compound; case; functional; remark; result
an N vacancy near the interface of amorphous Al2O3 on amorphous Si3N4; 0.2 Å into the amorphous Si3N4 from interface 2, at a site bonded to 2 Al + 2 Si; HSE06; "one site in one model; a metastable level; the defect moves or rebonds away from this site; includes a wider rearrangement of the stack; not converged with the cell's size; this method missed its lab check"; "Fermi level above the amorphous Si₃N₄ VBM at which charge states +3 and +2 have equal formation energy 3.02 eV; (+3/+2) charge transition level below the CBM of amorphous Si₃N₄ 1.43 eV; Fermi level above the amorphous Al₂O₃ VBM at which charge states +3 and +2 have equal formation energy 5.16 eV; (+3/+2) charge transition level below the CBM of amorphous Al₂O₃ 0.28 eV"
OH-terminated m-HfO₂(-111) (terminal OH: 2.3 nm⁻², bridging OH: 2.3 nm⁻²); "surface Hf atom (bonded to 6 O, and to O of the adsorbate; 1.6 Å below the adsorbate-free surface's top heavy atom) beside intact adsorbed SiMe3(OMe), coverage 0.76 per nm²"; HSE06 ΔSCF on r2SCAN+rVV10 geometries; "its lab check passed, but had no case like this; its calibration, in a metal, may not carry over; at best metastable, as a reacted form is lower; less sure for a transition metal in a compound"; Hf 4f7/2 core-electron binding energy (CEBE) from the adsorbate-free substrate's vacuum level on a scale anchored to one measured line 21.61 eV